First-principles data

1. CoNi2Ge (I4/mmm, No. 139): r2SCAN meta-GGA states at the Fermi level per eV per atom of its element (Ni 3d) 0.63, states at the Fermi level per eV per atom of its element (Co 3d) 1.28, states at the Fermi level per eV per atom of its element (Ge 4s) 0.041, states at the Fermi level per eV per atom of its element (Ge 4p) 0.18